Calculated properties

Within hybrid DFT (HSE06), Li2Ta2SeS3 (P3m1, trigonal) (remark: doubtful: it includes the strain energy of another functional's geometry) is found to have a formation energy of -1.35 eV per atom.
Within DFT (LDA), NbCu4 (I4/m, tetragonal) is found to have a density of states within about 0.2 eV of the Fermi level of 0.658 states/eV per atom.